DFT results

We ran r2SCAN meta-GGA on AlRuO$_{4}$ (C2/m, no. 12) and found that its current spin polarization P (maximized over direction) is 0.0 %, its maximum altermagnetic spin splitting is 0.00 eV and its average AM spin splitting is 0.000 eV.
When NiSO4 (Cmcm) is calculated with r2SCAN meta-GGA, the current spin polarization P (maximized over direction) is 0.0 %, the maximum altermagnetic spin splitting is 0.00 eV, the average AM spin splitting is 0.000 eV and the E(lowest non-altermagnetic order) − E(lowest altermagnetic order) is -3.5 meV per magnetic atom.
We ran r2SCAN meta-GGA on Li$_{6}$VCl$_{8}$ (Fm$\bar{3}$m, no. 225) and found that its current spin polarization P (maximized over direction) is 0.0 %, its maximum altermagnetic spin splitting is 0.00 eV and its average AM spin splitting is 0.000 eV.
When Sm3MnFe2O9 (P1) is calculated with r2SCAN meta-GGA, the current spin polarization P (maximized over direction) is 0.0 %, the maximum altermagnetic spin splitting is 0.00 eV, the average AM spin splitting is 0.000 eV and the E(lowest non-altermagnetic order) − E(lowest altermagnetic order) is -25.2 meV per magnetic atom.
When ReO$_{2}$ (Pbcn, no. 60) is calculated with r2SCAN meta-GGA, the current spin polarization P (maximized over direction) is 0.0 %, the maximum altermagnetic spin splitting is 0.00 eV and the average AM spin splitting is 0.000 eV.
We ran r2SCAN+U on NiOsO$_{3}$(OH) (Pc, no. 7) and found that its current spin polarization P (maximized over direction) is 0.0 %, its maximum altermagnetic spin splitting is 0.00 eV, its average AM spin splitting is 0.000 eV and its E(lowest non-altermagnetic order) − E(lowest altermagnetic order) is -27.0 meV per magnetic atom.
We ran r2SCAN+rVV10 on perovskite KCuF$_{3}$ (I4/mcm, no. 140) and found that its current spin polarization P (maximized over direction) is 0.0 %, its maximum altermagnetic spin splitting is 0.00 eV, its average AM spin splitting is 0.000 eV and its E(lowest non-altermagnetic order) − E(lowest altermagnetic order) is -35.1 meV per magnetic atom.
We ran r2SCAN+rVV10 on CsCuBr3 (C2221) and found that its current spin polarization P (maximized over direction) is 0.0 %.
We ran r2SCAN meta-GGA on Li$_{3}$SrOsN$_{3}$ (R$\bar{3}$, no. 148) and found that its current spin polarization P (maximized over direction) is 0.0 %, its maximum altermagnetic spin splitting is 0.00 eV and its average AM spin splitting is 0.000 eV.
When VSe$_{2}$I$_{2}$ (C2/m, no. 12) is calculated with r2SCAN+rVV10, the current spin polarization P (maximized over direction) is 0.0 %, the maximum altermagnetic spin splitting is 0.00 eV and the average AM spin splitting is 0.000 eV.
When Cs$_{2}$CoCl$_{5}$ (P4/mmm, no. 123) is calculated with r2SCAN+U+rVV10, the current spin polarization P (maximized over direction) is 0.0 %, the maximum altermagnetic spin splitting is 0.00 eV and the average AM spin splitting is 0.000 eV.
We ran r2SCAN+rVV10 on Na$_{3}$VCl$_{6}$ (P2$_{1}$/c, no. 14) and found that its current spin polarization P (maximized over direction) is 0.0 %, its maximum altermagnetic spin splitting is 0.00 eV, its average AM spin splitting is 0.000 eV and its E(lowest non-altermagnetic order) − E(lowest altermagnetic order) is -15.3 meV per magnetic atom.
We ran r2SCAN+U on Li$_{2}$Fe$_{3}$NbO$_{8}$ (Cc, no. 9) and found that its current spin polarization P (maximized over direction) is 0.0 %, its maximum altermagnetic spin splitting is 0.00 eV, its average AM spin splitting is 0.000 eV and its E(lowest non-altermagnetic order) − E(lowest altermagnetic order) is -5.1 meV per magnetic atom.
When cubic perovskite TlMnF$_{3}$ is calculated with r2SCAN+U, the current spin polarization P (maximized over direction) is 0.0 %, the maximum altermagnetic spin splitting is 0.00 eV and the average AM spin splitting is 0.000 eV.
When 1T-VCl$_{2}$ is calculated with r2SCAN+U+rVV10, the current spin polarization P (maximized over direction) is 0.0 %, the maximum altermagnetic spin splitting is 0.00 eV and the average AM spin splitting is 0.000 eV.
When MnO(OH) (Pmn2$_{1}$, no. 31) is calculated with r2SCAN+U, the current spin polarization P (maximized over direction) is 0.0 %, the maximum altermagnetic spin splitting is 0.00 eV, the average AM spin splitting is 0.000 eV and the E(lowest non-altermagnetic order) − E(lowest altermagnetic order) is -30.6 meV per magnetic atom.
We ran r2SCAN+U on CrTiF5 (C2/c) and found that its current spin polarization P (maximized over direction) is 0.0 %, its maximum altermagnetic spin splitting is 0.00 eV and its average AM spin splitting is 0.000 eV.
We ran r2SCAN+rVV10 on InCrBr$_{3}$ (C2/c, no. 15) and found that its current spin polarization P (maximized over direction) is 0.0 %, its maximum altermagnetic spin splitting is 0.00 eV, its average AM spin splitting is 0.000 eV and its E(lowest non-altermagnetic order) − E(lowest altermagnetic order) is -0.2 meV per magnetic atom.
We ran r2SCAN meta-GGA on BaCoOS (Cmcm) and found that its current spin polarization P (maximized over direction) is 0.0 %, its maximum altermagnetic spin splitting is 0.00 eV and its average AM spin splitting is 0.000 eV.
We ran r2SCAN+rVV10 on AgHgMnCl$_{5}$ (Cc, no. 9) and found that its current spin polarization P (maximized over direction) is 0.0 %, its maximum altermagnetic spin splitting is 0.00 eV, its average AM spin splitting is 0.000 eV and its E(lowest non-altermagnetic order) − E(lowest altermagnetic order) is -0.4 meV per magnetic atom.
We ran r2SCAN+U on NaGeVO$_{4}$ (Pnma, no. 62) and found that its current spin polarization P (maximized over direction) is 0.0 %, its maximum altermagnetic spin splitting is 0.00 eV, its average AM spin splitting is 0.000 eV and its E(lowest non-altermagnetic order) − E(lowest altermagnetic order) is -0.7 meV per magnetic atom.
When monoclinic wolframite-type CuWO$_{4}$ (P2/c, no. 13) is calculated with r2SCAN meta-GGA, the current spin polarization P (maximized over direction) is 0.0 %, the maximum altermagnetic spin splitting is 0.00 eV and the average AM spin splitting is 0.000 eV.
We ran r2SCAN+U on LiCrGeO4 (Cmcm) and found that its current spin polarization P (maximized over direction) is 0.0 %, its maximum altermagnetic spin splitting is 0.00 eV, its average AM spin splitting is 0.000 eV and its E(lowest non-altermagnetic order) − E(lowest altermagnetic order) is -0.9 meV per magnetic atom.
We ran r2SCAN+U on NiMnO(PO$_{4}$) (C2/c, no. 15) and found that its current spin polarization P (maximized over direction) is 0.0 %, its maximum altermagnetic spin splitting is 0.00 eV, its average AM spin splitting is 0.000 eV and its E(lowest non-altermagnetic order) − E(lowest altermagnetic order) is -15.1 meV per magnetic atom.